Li₆IrO₆ (R3̄, No. 148) | r2SCAN | magnetic moment: 0.00 μB/atom
MoTeS (Pnma, No. 62) | r²SCAN+D4 | magnetic moment: 0.00 μB/atom
Ba₂CuO₂(OH)₂ (C2/c, No. 15) | r²SCAN+rVV10 | magnetic moment: 0.00 μB/atom
CsAu2Bi (I41/amd) | r²SCAN+rVV10 | magnetic moment: 0.00 μB/atom
Hf2ZrO6 (P42/mnm) | PBE | magnetic moment: 0.00 μB/atom
KCu₃O₄ (P4/mmm, No. 123) | r²SCANh | magnetic moment: 0.00 μB/atom
La2AuN (P63/mmc) | r2SCAN | magnetic moment: 0.17 μB/atom
Cs₅GdS₄ (P4₂mc, No. 105) | PBE | magnetic moment: 0.70 μB/atom
KBaRuO4 (P4/nmm) | r2SCAN | magnetic moment: 0.00 μB/atom
Ru₄Os₂Cu₃ (P3̄m1, No. 164) | PBE | magnetic moment: 0.00 μB/atom
KCoMn₂O₆ (Cm, No. 8) | r²SCAN+U (remark: the magnetic order is undecided) | magnetic moment: 0.60 μB/atom
YCr₂Si₂C (P4/mmm, No. 123) | r2SCAN | magnetic moment: 0.00 μB/atom
Hg2MoSe2 (R3m) | HSEsol | magnetic moment: 0.00 μB/atom
VMoB₄ (P6/mmm, No. 191) | r2SCAN | magnetic moment: 0.00 μB/atom
Ba4Cu3ZrO9 (Pm-3n) | r2SCAN | magnetic moment: 0.00 μB/atom
YPtGe₂ (Immm, No. 71) | r2SCAN | magnetic moment: 0.00 μB/atom
MgZrRu2 (Fm-3m) | PBE | magnetic moment: 0.00 μB/atom
Mn4Ta2O9 (P-3c1) | r2SCAN | magnetic moment: 0.00 μB/atom
Ga₂HfTe₄ (P3̄m1, No. 164) | r2SCAN | magnetic moment: 0.00 μB/atom
FeNiGe (F4̄3m, No. 216) | r2SCAN | magnetic moment: 1.31 μB/atom
LiNb₂Se (P4/nmm, No. 129) | r²SCAN+rVV10 | magnetic moment: 0.00 μB/atom
Cs₃Co₂O₅ (C2/m, No. 12) | r2SCAN | magnetic moment: 0.00 μB/atom
RbNiCrF₆ (P4₂/mmc, No. 131) | r2SCAN | magnetic moment: 0.56 μB/atom
NaLa(O₂)₂ (I4₁/a, No. 88) | r2SCAN | magnetic moment: 0.00 μB/atom